First-principles data

Task: estimate the DD-PBE0 on HSE06 geometries result for a P self-interstitial (P_i) in zinc blende InP (charge +2, spin 1/2, about C3v symmetry, nucleus: In with 4 P at 2.53 to 2.75 Å, 5.04 Å from the atom with the most spin, mean of 3 alike) (remark: this charge is never the stable one).
Answer: net spin within the atom's Voronoi cell 0.006 electrons

Q: What does hybrid DFT (HSE06) give for a substitutional Ti impurity at the Al site (Ti_Al) in wurtzite AlN (μ_i = μ_i(pure element) for every species) (remark: a hybrid suits this metal reservoir poorly; not checked against measurements)?
A: The E_form (E_F at midgap) is 0.36 eV, the most stable charge state with the Fermi level at midgap is 1 e, the ΔE_f(q = +1) with the Fermi energy at the VBM is -2.44 eV, the ΔE_f(q = 0) with the Fermi energy at the VBM is 1.11 eV and the ΔE_f(q = -1) with the Fermi energy at the VBM is 6.03 eV.

Q: What does harmonic transition-state theory on rev-vdW-DF2 give for the reaction SiHOCH(CH2N(CH3)2)(CH3)* → dmap* + SiH* on Ni/Si-terminated NiSi(111) (dmap: 1-dimethylamino-2-propoxide) (remark: this method missed its lab check on barriers; the surface itself rearranges; the saddle has no imaginary mode on a rigid slab; the barrier may be too low, as DFT didn't follow the whole path)?
A: The log10 k_fwd (s⁻¹) at 200 °C is 12.4, the log10 k_fwd (s⁻¹) at 300 °C is 12.4 and the log10 k_fwd (s⁻¹) at 400 °C is 12.5.

Q: What does HISS give for a substitutional Y impurity at the La site (Y_La) in hexagonal La2O3 (total magnetic moment 0 μB for q = 0 and 1 μB for q = -1)?
A: The mass-weighted displacement ΔQ between charge states 0 and -1 is 3.31 amu^½ Å and the max. atomic displacement, 0/-1 is 0.18 Å.

Q: What does HSE06-D3//r²SCAN+rVV10 give for WCl6 on fluorinated monoclinic HfO2(-111) with 18.3 F/nm² (coverage 0.76 × 10¹⁴ cm⁻², molecular state) (remark: not checked against measurements; the surface is metastable, as it has a lower form)?
A: The adsorption energy, negative when adsorption is favourable is -0.72 eV.

Task: estimate the HSE06-D3(BJ)//r²SCAN+rVV10 result for the etch step *NH + HF(g) → F (on 1 H) + *NH-H (HF splitting its H-F bond) on GaN(10-10) surface with one OH on every surface Ga atom and one H on every surface N atom (0.99 nm² surface cell).
Answer: calculated band gap of the thin slab before the reaction step, including surface states 3.84 eV, vacuum-aligned HOMO level of the starting slab -7.14 eV and slab LUMO energy vs. vacuum before the reaction step -3.30 eV

Q: What does HSE06 on r²SCAN geometries give for an In atom (neighbours O at 2.09, 2.12, 2.13, 2.18 and 2.27 Å; nearest metal Ga at 3.06 Å; 4.82 Å from the defect) at an O vacancy (charge +1; the missing O was bonded to 3 In and 1 Zn; nearest metals In at 1.8 Å, Zn at 1.9 Å, In at 2.5 Å, In at 2.6 Å and Ga at 3.5 Å) in amorphous InGaZnO4 (remark: a learned potential made the glass; this form is never the stable one in HSE06)?
A: The s-like net spin within the atom's PAW radius is 0.002 electrons, the on-site p spin magnetisation within the PAW radius is 0.001 electrons and the d contribution to the atomic spin moment inside the PAW sphere is 0.001 electrons.

Task: estimate the rev-vdW-DF2//r²SCAN+rVV10 result for the etch step (*NH)(*O)SiF2 + HF(g) + H2O(g) → (*O)SiF3···*NH2 + H2O(g) (HF adding across the Si-N back bond, with H2O as the proton's relay; once the site has reacted with 1 HF) on amorphous Si2N2O terminated with 1.7 NH2, 3.4 OH and 3.4 NH groups per nm² (starting coordination of the Si site: 2 F at 1.58, 1.60 Å + 1 O at 1.62 Å + 1 N at 1.68 Å, A_cell = 1.18 nm²) (remark: not checked against measurements; its edge-sharing tetrahedra may be unusually reactive; one patch of a glass that a learned potential made; one site of one small amorphous model; other bonds change too; the surface is metastable, as it has a lower form).
Answer: E(separated products) − E(separated reactants) -0.76 eV, relative energy of the adsorbed product state (separated reactants = 0) -1.34 eV and desorption energy of the gas-phase product 0.58 eV

Q: What does DFT (r2SCAN) give for an O atom (bonded to 2 In and 2 Zn; 2.83 Å from the defect) at an O vacancy holding two H (charge +2; as one H on metal and a hydroxyl; the missing O was bonded to 3 In and 1 Zn; nearest metals In at 2.0 Å, In at 2.5 Å, In at 2.6 Å, Zn at 2.6 Å and In at 3.6 Å) in amorphous In-Ga-Zn oxide (In:Ga:Zn = 5:1:3) (remark: not checked against measurements; a learned potential made the glass; without the cell's charged background, about 0.2 eV higher per unit of positive charge; with the core hole its sign may differ)?
A: The O 1s binding energy shift in the initial-state approximation, relative to the O mean in the pristine film is 0.07 eV and the initial-state O 1s core-level shift (CLS) from the same atom's binding energy in the pristine structure is 0.00 eV.

Task: estimate the DD-PBE0 on HSE06 geometries result for a substitutional Pt impurity at the Zn site (Pt_Zn) in wurtzite ZnO (q = +1, S = 1/2, approximate Cs symmetry).
Answer: spin population summed over all O atoms 0.37 electrons, spin population summed over all Pt atoms 0.60 electrons and spin population summed over all Zn atoms 0.04 electrons

Task: estimate the r²SCAN+rVV10 result for polar orthorhombic ZrO2 with Ti substituting for 3.12% of the cations (unstressed, one Zr31TiO64 special quasi-random structure, single-domain, long axis labelled 1, positive 3 along the polarization relative to the fluorite parent phase) (remark: not checked against measurements).
Answer: C11 351 GPa, C22 380 GPa, C33 369 GPa, C23 119 GPa, C13 97 GPa and C12 131 GPa

Task: estimate the harmonic transition-state theory on r²SCAN+rVV10//rev-vdW-DF2 result for the reaction cyclo[CH2CH2CH2CHCHCH]* → chd* + H* on Si-terminated Mo3Si(110) (chd: 1,3-cyclohexadiene) (remark: the same calculation in rev-vdW-DF2 missed its lab check on barriers).
Answer: log10 k_fwd (s⁻¹) at 200 °C 2.3, log10 k_fwd (s⁻¹) at 300 °C 4.2, log10 k_fwd (s⁻¹) at 400 °C 5.5 and common logarithm of the rate constant of the back reaction in s⁻¹ per site, at 300 °C and unit coverages 7.8

Q: What does RPBE give for P at a substitutional site (P_Co) in fcc Co (remark: this method missed its lab check)?
A: The diagonal component of the isotropic elastic dipole tensor, P_11 = P_22 = P_33 (positive for lattice expansion) is -1.8 eV.

Q: What does r²SCAN+rVV10 give for AlN (wurtzite), Zn content 6.25% and W content 2.08% of cation sites (fully relaxed, single Al44Zn3WN48 SQS)?
A: The mean atomic charge of Al from Bader analysis is 2.50 e, the mean atomic charge of Zn from Bader analysis is 1.10 e, the mean atomic charge of W from Bader analysis is 2.52 e and the mean atomic charge of N from Bader analysis is -2.41 e.

Task: estimate the r²SCAN+rVV10 result for the TiN/o-Hf0.5Zr0.5O2/TiN stack in short circuit ((001)-oriented Pca2_1 film, Ti-terminated (111) electrodes) (8 cation planes thick, ordered alloy, rock-salt TiN strained to fit the film, abrupt single-domain model, polarization counted from cubic fluorite, with 1/6 O added for each outermost cation at its top interface, polarized away from the top interface, at the interface that the polarization points toward) (remark: not checked against measurements; the film became distorted at an interface; the film reconstructed here).
Answer: vertical distance between the outermost film cations and the electrode's surface plane 2.63 Å, first-layer buckling of the electrode 0.20 Å, net charge of the nearer electrode half by Bader partitioning, normalised to interface area 5.86 e/nm², average Bader charge of the film's outermost O atoms -1.41 e and furthest extent of the film's oxygen beyond its last cation layer towards the electrode 1.53 Å

Q: What does CCSD(T)//ωB97X-D3(BJ) give for the gas-phase dissociative ionization e⁻ + GeH2(NCMe) → GeH(NCMe)⁺ + H + 2 e⁻ (NCMe: acetonitrile) (remark: not checked against measurements)?
A: The thermochemical onset at 0 K is 9.08 eV.

Task: estimate the transition-state theory on r²SCAN+rVV10 result for one He atom in amorphous silicon oxycarbide with 9% C and no H (modelled as Si42C10O64) (at one cell's bottleneck, in a ring of 10 Si, 1 C and 9 O atoms, centred 2.34 Å from the nearest atom of the undisturbed glass, closest contact He to O 2.38 Å) (remark: not checked against measurements; the glass is a bond-switching model; uncertain by an order of magnitude or more; a real film may be far more permeable).
Answer: decadic logarithm of the gas permeability coefficient in mol·m⁻¹·s⁻¹·Pa⁻¹ for that cell at infinite dilution and 25 °C -15.2, decadic logarithm of the gas permeability coefficient in mol·m⁻¹·s⁻¹·Pa⁻¹ for that cell at infinite dilution and 200 °C -14.3, decadic logarithm of the gas permeability coefficient in mol·m⁻¹·s⁻¹·Pa⁻¹ for that cell at infinite dilution and 400 °C -13.9 and decadic logarithm of the gas permeability coefficient in mol·m⁻¹·s⁻¹·Pa⁻¹ for that cell at infinite dilution and 900 °C -13.4

Q: What does r²SCAN+rVV10 give for the reaction [C3H4F3S]* + MoCl5 → Cl* + [C3H4F3S]MoCl4 at a full inhibitor layer of CF3C2H4SH (bound by CF3C2H4SH + NH2* → C3H4SF3* + NH3; 3.4 per nm²) on amorphous Si3N4 with 4.3 NH2 and 4.3 NH per nm² (1.16 nm² cell) (remark: not checked against measurements; its edge-sharing tetrahedra may be unusually reactive; one patch of a glass that a learned potential made; the separated products may be too high; the slab has a lower form)?
A: The ΔE, separated reactants → separated products is -0.39 eV.

Q: What does DFT (PBEsol) give for Ge-substituted Hf0.5Zr0.5O2 with the tetragonal P42/nmc structure and an Ge cation fraction of 6.25% (lattice-matched to the polar phase's (001) plane under -1% biaxial strain, own minimum-energy orientation, cation disorder from a single Hf15Zr15Ge2O64 SQS) (remark: the same calculation in r2SCAN+rVV10 missed its lab check)?
A: The energy difference from the polar Pca2_1 film, E − E_film(Pca2_1) is 8.6 meV per formula unit.

Q: What does PBEsol + Landauer transport give for carbon at the symmetric [1-10] tilt boundary Σ3 (112) of fcc rhodium (interstitial occupancy, solute areal density of 5.65×10¹⁴ cm⁻²) (remark: the same calculation in r2SCAN missed its lab check on pure metals' clean boundaries; the solute changed the boundary's structure; the functionals differ widely on the added resistance; may not be converged)?
A: The solute-induced increase in specific grain boundary resistance is 0.018 fΩ m², the resistance-area product is 0.403 fΩ m², the average electron reflection coefficient is 48.1 % and the Landauer conductance per unit area is 1.192 ×10¹⁵ S/m².

Q: What does DFT (r2SCAN) give for P interstitial in a-TiN (inserted into the largest voids, then relaxed, average over sites) (remark: not checked against measurements; a learned potential made the glass)?
A: The dissolution energy relative to bulk P is -0.54 eV.

Task: estimate the ωB97X-D3(BJ) result for gaseous NiF(OH) (name: fluoro(hydroxo)nickel).
Answer: E_ZPE 0.381 eV

Q: What does ωB97X-D3(BJ) give for gaseous BH2(NH3) (name: amminedihydridoboron)?
A: The centre-to-ligand B–H distance is 1.201 Å, the R_B–N is 1.625 Å, the ∠H–B–H is 124 degrees and the θ_H-B-N is 110 degrees.

Q: What does PBE0-D3(BJ)//ωB97X-D3(BJ) give for the gas-phase ion-pair formation e⁻ + Ir(acac)(C4H6) → Ir(acac)⁻ + 1,3-C4H6⁺ + e⁻ (acac: acetylacetonato, ligand: butadiene) (remark: not checked against measurements; a ground state's spin is unsure)?
A: The thermochemical onset at 0 K is 12.26 eV.